Calculated properties

| Crystal | Case | Functional | Remark | Standard deviation of the whole ESR pattern from In, Ga and H hyperfine splittings [mT] | Standard deviation of the whole ESR pattern from In, Ga and H hyperfine splittings (without the nucleus that adds most) [mT] | Participation ratio of the spin (as a share of a cell of about 170 atoms) |
|---|---|---|---|---|---|---|
| reduced-density amorphous InGaZnO4 (ρ = 5.24 g cm⁻³) | O vacancy holding one H (charge 0; as H on metal; the missing O was bonded to 2 In and 2 Zn; nearest metals In at 2.1 Å, Zn at 2.4 Å, In at 2.4 Å, Zn at 2.6 Å and Ga at 4.1 Å) | LAK on r²SCAN geometries | not checked against measurements; a learned potential made the glass; this form is never the stable one in HSE06 | 559.1 | 90.6 | 0.038 |